Computed values

## ScInTe3 in Cmc21, valence-band holes
HSE06 + spin-orbit coupling results
highest power factor normalised by the relaxation time at 300 K with a Seebeck coefficient of magnitude no less than 100 microvolts per K: 2.3 ×10¹⁰ W/(m K² s)